{"formula": "Ba3Sr2SnS6", "sg": "C2", "xc": "GAM", "remark": "doubtful", "hole effective mass mh* harmonically averaged over directions [m₀]": 1.549}
{"formula": "BAl3N3Sb", "sg": "P3m1", "xc": "rVV10", "lowest optical phonon frequency at Γ (imaginary shown as negative) [cm⁻¹]": 43.90}